Compound, Case, Functional, Remark, "Log10 of the rate constant of crossing the barrier in s⁻¹ (from the adsorbed state, 100 °C)", "Log10 of the rate constant of crossing the barrier in s⁻¹ (from the adsorbed state, 200 °C)", "Log10 of the rate constant of crossing the barrier in s⁻¹ (from the adsorbed state, 300 °C)", "Log10 of the rate constant of crossing the barrier in s⁻¹ (from the adsorbed state, 400 °C)"
OH-terminated α-cristobalite SiO2(101) with 4.9 OH nm⁻² as single silanols, "reaction O-H* + BCl3 + NMe3 → O-BCl2* + NMe3·HCl (first ligand exchange), 1.63 nm² cell", transition-state theory on RPBE//r²SCAN+rVV10, r2SCAN+rVV10 missed its lab check on barriers; a higher saddle may lie on the way; other bonds change too, 7.2, 8.7, 9.7, 10.4